Task: estimate the PBEsol result for MgGeO3 (Cm).
Answer: Debye temperature from elastic wave velocities 539.9 K

Q: What does PBEsol give for W$_{2}$SiN (P2)?
A: The Debye temperature from elastic wave velocities is 374.5 K.

Task: estimate the PBEsol result for HgKS (C2/m).
Answer: Debye temperature from elastic wave velocities 153.9 K

Q: What does PBEsol give for SnAu$_{3}$Ag (C2/c)?
A: The Debye temperature from elastic wave velocities is 156.0 K.

Task: estimate the PBEsol result for Cu$_{2}$GeTe$_{3}$ (Cm).
Answer: Debye temperature from elastic wave velocities 219.5 K

Task: estimate the PET-OMat-S+D3(BJ) (machine-learned potential) result for SrAgSbSe3 (P21/m).
Answer: Debye temperature from elastic wave velocities 201.8 K

Q: What does PBEsol give for Zn$_{5}$Ni$_{2}$La (Immm)?
A: The Debye temperature from elastic wave velocities is 257.1 K.

Task: estimate the PBEsol result for Ti$_{3}$Zr$_{2}$Si$_{4}$ (P2$_{1}$/c).
Answer: Debye temperature from elastic wave velocities 606.6 K

Q: What does PBEsol give for ZnVO3 (P-1)?
A: The Debye temperature from elastic wave velocities is 346.6 K.

Task: estimate the r2SCAN result for Zr4GaCo (I422).
Answer: Debye temperature from elastic wave velocities 260.5 K

Q: What does PBEsol give for CrCsTe$_{2}$ (C2/m)?
A: The Debye temperature from elastic wave velocities is 198.9 K.

Task: estimate the PET-OMat-S (machine-learned potential) result for ordered Ga$_{0.4}$Al$_{0.6}$N (Imm2).
Answer: Debye temperature from elastic wave velocities 767.7 K

Task: estimate the PBEsol result for ordered In$_{0.6}$Al$_{0.4}$As$_{0.6}$Sb$_{0.4}$ (Imm2).
Answer: Debye temperature from elastic wave velocities 252.5 K

Q: What does PBEsol give for GaRuMg (Amm2)?
A: The Debye temperature from elastic wave velocities is 413.5 K.

Task: estimate the r2SCAN result for K2HfZrO6 (Cm).
Answer: Debye temperature from elastic wave velocities 415.6 K

Q: What does PBEsol give for NiNbO4 (I41md)?
A: The Debye temperature from elastic wave velocities is 585.6 K.

Q: What does PBEsol give for Al$_{4}$Ni$_{2}$Ru$_{3}$Nb (Amm2)?
A: The Debye temperature from elastic wave velocities is 496.2 K.

Q: What does PBEsol give for Ag$_{2}$RhSr$_{4}$ (C2/m)?
A: The Debye temperature from elastic wave velocities is 163.6 K.

Q: What does PBEsol give for Sr3Ir2Ga4 (C2/m)?
A: The Debye temperature from elastic wave velocities is 207.2 K.

Q: What does PBEsol give for CuNiRhTa (I$\bar{4}$m2)?
A: The Debye temperature from elastic wave velocities is 376.1 K.

Task: estimate the PET-OMat-S (machine-learned potential) result for ordered Sr$_{0.5}$Ca$_{0.5}$Si$_{0.25}$Ge$_{0.75}$N (Pm).
Answer: Debye temperature from elastic wave velocities 383.5 K

Q: What does SevenNet-0 (machine-learned potential) give for Zr3Co4Ge4 (Immm)?
A: The Debye temperature from elastic wave velocities is 346.9 K.

Task: estimate the PBEsol result for Pt2Pd3Zn2 (C2/m).
Answer: Debye temperature from elastic wave velocities 275.8 K

Task: estimate the PBEsol result for BiAg$_{5}$Pd$_{6}$ (Cmmm).
Answer: Debye temperature from elastic wave velocities 255.1 K

Task: estimate the PBEsol result for Ni5Cu4 (I4/mmm).
Answer: Debye temperature from elastic wave velocities 441.3 K

Q: What does PBEsol give for GaNi$_{2}$Si (P4/mmm)?
A: The Debye temperature from elastic wave velocities is 378.3 K.

Task: estimate the PBEsol result for CuSbSe (Pmn21).
Answer: Debye temperature from elastic wave velocities 219.7 K

Task: estimate the PBEsol result for WHfO$_{4}$ (Cmmm).
Answer: Debye temperature from elastic wave velocities 414.8 K

Q: What does PBEsol give for CoIr$_{2}$Ge$_{4}$ (C2/m)?
A: The Debye temperature from elastic wave velocities is 288.6 K.

Task: estimate the r2SCAN result for Tl$_{3}$SbAs$_{2}$Te$_{6}$ (C2/m).
Answer: Debye temperature from elastic wave velocities 176.4 K

Task: estimate the r2SCAN result for ordered Hf$_{0.5}$Zr$_{0.5}$ZnGa$_{2}$ (I4/mmm).
Answer: Debye temperature from elastic wave velocities 378.4 K

Task: estimate the SevenNet-l3i5+D3(BJ) (machine-learned potential) result for Cd$_{4}$OSe$_{3}$ (Pmn2$_{1}$).
Answer: Debye temperature from elastic wave velocities 161.4 K